Computed values

Cu self-diffusion along the coincidence interface of Cu(111) with Ti(0001), coincidence lattice with 4:3 surface cells, θ = 30°, ε(Ti) = -0.6%, -0.6%
functional: r²SCAN
remark: this method missed its lab check; an idealized interface; may depend on the cell's width
copper self-interstitial formation energy: 1.90 eV